DFT results

The Ga_As–Ga_As pair in zinc blende GaAs in F-43m (charge 0, spin 1, about Cs symmetry, nucleus: As with 4 Ga at 2.45 to 2.47 Å, 3.91 Å from the atom with the most spin) was studied in HSE06 (remark: the ground state is unsure; the isotropic part lacks core polarization; in a test radical the isotropic part was over 25% off the all-electron value), where its isotropic hyperfine coupling to arsenic-75 equals 38.6 MHz and its axial hyperfine interaction parameter b for ⁷⁵As (where A∥ = a + 2b) equals -11.0 MHz.